Computed values

ringwoodite (Mg2SiO4) was studied in r²SCAN, where its bulk modulus K equals 191 GPa. In experiments on it, the bulk modulus is 183 GPa (ringwoodite, 300 K, isothermal).